Computed values

DD-PBE0 on HSE06 geometries gives Hf-site Tc in monoclinic HfO₂ (No. 14) (charge 0, spin 3/2, about C1 symmetry, nucleus: Hf with 7 O at 2.04 to 2.22 Å, 3.17 Å from the atom with the most spin) (remark: hardly checked against measurements for such a metal; the isotropic part lacks core polarization) an isotropic hyperfine coupling constant of ¹⁷⁷Hf of 10.2 MHz and a ¹⁷⁷Hf dipolar HFC A_dip (A∥ = A_iso + 2A_dip) of 0.48 MHz. r2SCAN+rVV10 gives non-polar orthorhombic (Pbcn) Hf0.5Zr0.5O2 with Se on 3.12% of the anion sites (zero pressure, one Hf16Zr16O62Se2 SQS) (remark: not checked against measurements) a shortest axis of the pseudocubic unit cell of 5.007 Å, a second-longest pseudocubic lattice parameter of 5.232 Å and a longest edge of the pseudocubic cell of 5.709 Å. r2SCAN on HSE06 geometries predicts that Si_Hf–W_Hf in HfZrO4 (Pc, no. 7) (polar orthorhombic phase, Hf and Zr in alternate (001) planes, charge 0, spin 1, about C1 symmetry, nucleus: Hf with 7 O at 2.03 to 2.30 Å, 3.74 Å from the atom with the most spin) has a Voronoi spin population of the atom of 0.014 electrons. r2SCAN predicts that Cl substituting for Co at the Σ3 (112)[1-10] symmetric tilt grain boundary in fluorite CoSi2 (substituting for Co 1.2 Å from the boundary plane, one solute atom per 1.04 nm²) (remark: not checked against measurements) has a segregation energy E_seg (zero: solute substituting in bulk CoSi2, negative: bound) of 0.05 eV. PBE0-D4//rev-vdW-DF2 gives solid Cr(C6H9)(C5H5)(CO)2 (C6H9 has SMILES C1=CCCC[CH-]1) (molecular crystal, space group P21/c, 4 formula units per primitive cell) (remark: the same calculation in rev-vdW-DF2 missed its lab check on differences between like compounds) an electronic sublimation energy (no vibrational corrections) of 91.2 kJ/mol, a ΔH_sub(298 K) of 85.9 kJ/mol and a ΔE_disp (D4 part of the static sublimation energy) of 97.1 kJ/mol. DD-PBE0 on HSE06 geometries predicts that V_P–H_i in GaP (charge -1, spin 1/2, about Cs symmetry, nucleus: Ga with 1 H at 1.59 Å and 3 P at 2.35 to 2.38 Å, 3.75 Å from the atom with the most spin) has a Voronoi spin population of the atom of 0.034 electrons. r2SCAN with a full core hole predicts that an O atom (neighbours Ga at 1.88 Å (which has 3 O), Zn at 1.92 Å (4 O), In at 2.09 Å (5 O); 2.92 Å from the defect) at an O vacancy (charge 0; the missing O was bonded to 3 Ga and 1 Zn; nearest metals Ga at 1.4 Å, Ga at 1.8 Å, Ga at 2.4 Å, Zn at 2.5 Å and Ga at 3.7 Å) in amorphous In-Ga-Zn oxide (In:Ga:Zn = 1:4:1) (remark: such values missed their lab check; a learned potential made the glass) has an O K-edge absorption onset shift relative to the same atom without the defect of -0.36 eV and an O K-edge XAS centroid shift vs. the same atom in the defect-free structure of 0.13 eV. RPBE on rescaled r2SCAN geometries predicts that a free-standing (001) nanofilm (thickness 1.14 nm) of TaP (I4_1md, no. 109) (8-atomic-layer asymmetric slab, ordered Cl adsorption on the Ta-terminated top side at 9 × 10¹⁴ atoms/cm², 300 K, conduction along the low-conductance in-plane <100> axis) (remark: not checked against measurements) has a ballistic-limit G/W (chemical potential shift Δμ = -0.2 eV) of 5.00 G₀/nm, a ballistic-limit G/W (chemical potential shift Δμ = -0.1 eV) of 4.35 G₀/nm, a ballistic-limit G/W (chemical potential shift Δμ = +0.1 eV) of 2.46 G₀/nm and a ballistic-limit G/W (chemical potential shift Δμ = +0.2 eV) of 1.71 G₀/nm.